Simulation summary

r2SCAN molecular dynamics run on initially clean Cu(111) surface with H at a coverage of 9.1 × 10¹⁴ cm⁻², recoil ejection of CuH from the surface, kick along the outward normal to the group CuH as a whole with ligands that it shared with its neighbours, which has 9 Cu-Cu, 1 Cu-H and 2 H-Cu bonds to the surface and whose Cu lies 0.93 Å below the highest atom, 0.66 nm² cell at 0 K (remark: not checked against measurements) finished: estimated outward kinetic energy of the ejected Cu atom after a recoil of 5.359 eV = 0.03 eV, estimated outward kinetic energy Ek retained by CuH after ejection by a recoil of 5.725 eV = 0.69 eV, estimated outward kinetic energy Ek retained by CuH after ejection by a recoil of 7.313 eV = 1.97 eV